DFT results

| Crystal | Symmetry | Method | Highest infrared-active longitudinal optical mode frequency [cm⁻¹] |
|---|---|---|---|
| As2CaGa2 | P63/mmc, no. 194 | r2SCAN | 256 |
| K2NiF4-type Ca2O4Si | - | r2SCAN | 835 |